Calculated properties

According to r²SCAN+rVV10, a freestanding Hf$_{0.5}$Zr$_{0.5}$O$_{2}$ membrane with (010) faces and 6 cation layers, derived from the monoclinic P21/c polymorph (Hf and Zr in alternate planes, with 2 H2O taken up on each face per 27 Å² cell) (remark: not checked against measurements) has a mean bond length in cation layer 1 (counted from the surface, mean of both faces) of 2.135 Å, a mean bond length in cation layer 2 (counted from the surface, mean of both faces) of 2.137 Å and a mean bond length in cation layer 3 (counted from the surface, mean of both faces) of 2.135 Å.